DFT results

| formula | symmetry | functional | result |
|---|---|---|---|
| HgTa2O6 | #60 | r2SCAN | volume per atom 13.0 Å³/atom |
| Nb2V4CrMnSiB4 | P4/mcc | r2SCAN | mass density 6.57 g/cm^3; energy above the convex hull of competing phases 60 meV/atom; crystal binding energy relative to isolated atoms 5.88 eV per atom; N(EF) 0.37 per eV per atom |